Computed values

| Crystal | Space group | Functional | Result |
|---|---|---|---|
| BaCa₆ | C2/m, no. 12 | r2SCAN meta-GGA | nearest neighbours (Ca–Ca) 3.87 Å; nearest neighbours (Ba–Ba) 4.00 Å |
| Pd₈PtTe₂ | C2/m, no. 12 | r2SCAN meta-GGA | nearest neighbours (Pd–Te) 2.61 Å; nearest neighbours (Pd–Pt) 2.74 Å |
| CsRa₂Ni₂F₉ | R3m, no. 160 | r2SCAN+U | nearest neighbours (Ni–F) 1.96 Å; nearest neighbours (Ra–F) 2.79 Å; nearest neighbours (Cs–F) 2.98 Å |
| BaIrGa₆ | P4/mmm, no. 123 | r2SCAN meta-GGA | nearest neighbours (Ga–Ga) 2.57 Å; nearest neighbours (Ir–Ga) 2.58 Å; nearest neighbours (Ba–Ga) 3.36 Å |
| CaSnS₂F | P4/nmm, no. 129 | r2SCAN+rVV10 | nearest neighbours (Ca–F) 2.32 Å; nearest neighbours (Sn–S) 2.40 Å |
| Fe₆NiGe | C2/m, no. 12 | r2SCAN meta-GGA | nearest neighbours (Fe–Fe) 2.46 Å; nearest neighbours (Fe–Ni) 2.47 Å; nearest neighbours (Fe–Ge) 2.50 Å |
| Cs₂GaTiI₆ | Immm, no. 71 | r2SCAN+U+rVV10 | nearest neighbours (Ti–I) 2.82 Å; nearest neighbours (Ga–I) 3.08 Å; nearest neighbours (Cs–I) 4.17 Å |
| MgRh₂Zn₂Ga₂ | R3̄m, no. 166 | r2SCAN meta-GGA | nearest neighbours (Rh–Ga) 2.48 Å; nearest neighbours (Rh–Zn) 2.58 Å; nearest neighbours (Mg–Zn) 2.74 Å |
| Sc₃Ag₂Ga | P4/mmm, no. 123 | r2SCAN meta-GGA | nearest neighbours (Sc–Ga) 2.91 Å; nearest neighbours (Sc–Ag) 2.93 Å |
| Cu₃CrS₄ | I4̄2m, no. 121 | r2SCAN meta-GGA | nearest neighbours (Cr–S) 2.20 Å; nearest neighbours (Cu–S) 2.27 Å |
| SrPb₂MnBr₈ | P2/m, no. 10 | r2SCAN+U+rVV10 | nearest neighbours (Mn–Br) 2.70 Å; nearest neighbours (Pb–Br) 3.01 Å; nearest neighbours (Sr–Br) 3.01 Å |
| LaRh₄Ge₆ | I4̄2m, no. 121 | r2SCAN meta-GGA | nearest neighbours (Rh–Ge) 2.38 Å; nearest neighbours (La–Rh) 3.15 Å |
| YMnGa₄ | Pmma, no. 51 | r2SCAN meta-GGA | nearest neighbours (Mn–Ga) 2.37 Å; nearest neighbours (Y–Ga) 2.98 Å |
| Cu2ZnO4 | R3m | r2SCAN meta-GGA | nearest neighbours (Cu–O) 1.91 Å; nearest neighbours (Zn–O) 1.93 Å |
| Sc₂Ir₅InSi₂ | P4/mbm, no. 127 | r2SCAN meta-GGA | nearest neighbours (Ir–Si) 2.38 Å; nearest neighbours (Sc–Si) 2.70 Å; nearest neighbours (Ir–In) 2.76 Å |
| Ca₄SiAs | P4/mmm, no. 123 | r2SCAN meta-GGA | nearest neighbours (Ca–Si) 3.04 Å; nearest neighbours (Ca–As) 3.07 Å |